{"compound": "WPt2S3Se3", "space_group": "Cm", "method": "rev-vdW-DF2", "mean W-site bond distance (CN = 6) [Å]": 2.490}
{"compound": "monoclinic S2Se3Te3W4", "space_group": "Pm, no. 6", "method": "r²SCAN+rVV10", "mean W-site bond distance (CN = 6) [Å]": 2.575}